First-principles data

Crystal	System	Method	Remark	Isotropic ²⁷Al HFCC [MHz]	²⁷Al dipolar hyperfine coupling b (A_∥ = a_iso + 2b) [MHz]
wurtzite aluminum nitride	platinum substitutional on aluminum, charge +2, spin 1/2, about Cs symmetry, nucleus: Al with 4 N at 1.86 to 1.95 Å, 3.23 Å from the atom with the most spin, mean of 2 alike	hybrid DFT (HSE06)	the isotropic part lacks core polarization	13.0	1.56